DFT results

According to DFT-r2SCAN, AgNiSnS4 (silver nickel tin sulfide) (No. 74) has a N(E_F) of 0.26 per eV per atom.
According to DFT-r2SCAN, Ca6SnGe2 (calcium tin germanide) (No. 71) has a N(E_F) of 0.20 per eV per atom.
According to r2SCAN+rVV10, SnSc4SbTe2 (No. 10) has a N(E_F) of 0.30 per eV per atom.
According to DFT-r2SCAN, Pt6AgSn (P4/mmm) has a N(E_F) of 1.03 per eV per atom.
At the DFT-r2SCAN level, NbV3Ru6 intermetallic (No. 11) shows a N(E_F) of 0.55 per eV per atom.
At the DFT-r2SCAN level, monoclinic cobalt diantimonide shows a N(E_F) of 0.11 per eV per atom.
At the DFT-r2SCAN level, MgPtAu2 intermetallic (No. 123) shows a N(E_F) of 0.17 per eV per atom.
At the DFT-r2SCAN level, Ti4CuC2 (titanium copper carbide) (No. 63) shows a N(E_F) of 0.53 per eV per atom.
At the DFT-r2SCAN level, Zr10WSb5 (zirconium tungsten antimonide) (No. 97) shows a N(E_F) of 0.77 per eV per atom.
At the r2SCAN+rVV10 level, In2Cs3I5Br2 (No. 139) shows a N(E_F) of 0.15 per eV per atom.
At the DFT-r2SCAN level, Pd3Ag2As2 (C2/m) shows a N(E_F) of 0.31 per eV per atom.
At the DFT-r2SCAN level, Mg14NbZn intermetallic (No. 38) shows a N(E_F) of 0.39 per eV per atom.